First-principles data

[RPBE on r²SCAN geometries] hexagonal titanium in P6_3/mmc, Pt substituting for Ti at the unstable stacking fault for 1/3[-12-10] slip on (10-10) (remark: not checked against measurements): segregation energy at the site closest to the fault plane (negative = bound) = -0.088 eV, segregation energy at the lowest-energy site near the fault (negative = bound) = -0.346 eV
[BEEF-vdW on rescaled rev-vdW-DF2 geometries] Ir in place of one Si atom 2.7 Å below the Si-terminated IrSi(011) surface, axes b < a < c (remark: the same calculation in rev-vdW-DF2 missed its lab check on pure metals; a whole plane shifted sideways, so it may depend on the slab's size; reference state: a whole plane shifted sideways, so it may depend on the slab's size): E_segr from a like site at 4.5 Å depth to this site (negative if exothermic) = 0.30 eV
[PBEsol on r²SCAN geometries] hexagonal hafnium in P6_3/mmc, O interstitial at the (0001) I2 stacking fault (remark: not checked against measurements): E_seg at the most favorable fault site, negative for attraction to the fault = -0.083 eV
[BEEF-vdW on rescaled rev-vdW-DF2 geometries] one Ru atom filling a single Ni vacancy 1.4 Å beneath the Al-terminated (100) facet of NiAl (remark: the same calculation in rev-vdW-DF2 missed its lab check on pure metals): E_segr from a like site at 4.3 Å depth to this site (negative if exothermic) = -0.26 eV